Computed values

Formula & Symmetry & Functional & Electron effective mass m* [mₑ] \\
\hline
MgGeN$_2$ & #122 & PBEsol & 0.23 \\
LiZrNO & #59 & PBEsol & 0.67 \\